Simulation summary

Crystal	Symmetry	Method	Remark	Formation energy [eV/atom]	measured
Ga5InSe6	Cm, No. 8	rVV10	-	-0.53	-
N2H8AtCl	F-43m	DFT (PBEsol)	-	-0.57	-
Al2CuSeTe3	P1, No. 1	hybrid DFT (HSE06)	-	-0.48	-
Ir2NbCd	P4/mmm, No. 123	r2SCAN+rVV10	-	-0.30	-
PdYLiSi	F-43m, No. 216	DFT (r2SCAN)	-	-0.73	-
In4TeSe2S	Cm	r2SCAN+rVV10	-	-0.61	-
HgCd2SeTeS	C2, No. 5	PBEsol+D3(BJ)	-	-0.35	-
ZnV5	Cmmm, No. 65	PET-MAD-S 1.6 (machine-learned potential)	-	0.00	-
Cu2CaGeS4	I222, No. 23	PET-OMat-S (machine-learned potential)	-	-0.75	-
AlCo2Fe2	R-3m, No. 166	hybrid DFT (HSE06)	-	-0.39	-
SnY2La4SiC2	I4/mmm, No. 139	DFT (PBEsol)	-	-0.43	-
Cu5Nb	Cmmm, No. 65	DFT (r2SCAN)	-	0.11	-
YTi2N3	P-3m1	hybrid DFT (HSE06)	-	-1.73	-
Ga2AlZn3Ir6	Immm, No. 71	DFT-LDA	doubtful: it includes the strain energy of another functional's geometry	-0.45	-
TaNbAu2	P4/mmm	PET-OMat-S (machine-learned potential)	-	-0.09	-
Y4GeO8	C2/m, No. 12	r2SCAN+rVV10	-	-3.34	-
MgLa2GaN	P4/mmm	AM05	-	-0.79	-
Zn4MgS4Te	R3m, No. 160	r2SCAN+rVV10	-	-1.01	-
Cd3Sn2SSe4	Imm2, No. 44	DFT (PBEsol)	-	-0.45	-
ZnIrTaMg	F-43m, No. 216	PET-OMAD-S (machine-learned potential)	-	-0.30	-
HfBaN2	P4/nmm, No. 129	GAM	-	-0.83	-
Hf5Ta3V4	I4mm	rVV10	doubtful: it includes the strain energy of another functional's geometry	0.12	-
InLaY2O	P4/mmm, No. 123	r2SCAN+D3(BJ)-ATM	-	-1.58	-
SiC	Pnnm, No. 58	PET-OMat-S (machine-learned potential)	-	0.08	SiC (phase not stated): formation enthalpy = -65.3 kJ/mol (298 K)